First-principles data

According to DFT-PBE, Co₆Fe₆Sc [C2/m] has a total magnetic moment per atom of 1.96 Bohr magnetons per atom. At the DFT-r2SCAN level, Ru₃Nd₂Si₃ [P4/nmm] (plane: (0 0 1), along: 1 0 0) shows a theoretical shear strength of the (001) planes in the a direction of 4.1 GPa and a shear strain at maximum shear stress of 11 %.